Computed values

ωB97M-V/SMD//B3LYP-D4 predicts that the first transition state in the aqueous cleavage of the Si-B bond of SiH2(OH)-BH3⁻ (a cluster model of boron-doped silicon) by water (helped by NH3) (3 further explicit waters, etchant at 1 mol/L, direct path with no adduct; at this point: 2 H transfers) has a WBI of the Si–B bond to the leaving group of 0.95, an IAO charge on the central Si atom of 0.97 e and an IAO charge q(B) of the leaving atom of -0.61 e.